Compound & Symmetry & System & Theory & Exfoliation energy from HSE06 with the Tkatchenko–Scheffler correction [meV Å⁻²] \\
\hline
CrTiTe$_{4}$ & C2/m & scheme: MBD-FI, parts: layers & HSE06+TS (on r2SCAN+rVV10's structures) & 25.21 \\
chromium germanium telluride (CrGeTe$_{3}$) & R$\bar{3}$ & scheme: MBD-FI, parts: layers & HSE06+TS (on r2SCAN+rVV10's structures) & 20.8 \\
VSe$_{5}$ & Cmcm & scheme: MBD-FI, parts: layers & HSE06+TS (on r2SCAN+rVV10's structures) & 18.78 \\
Nb3Te4Se2 & C2/m & scheme: MBD-FI, parts: layers & HSE06+TS (on r2SCAN+rVV10's structures, with its gain from restacking) & 35.29 \\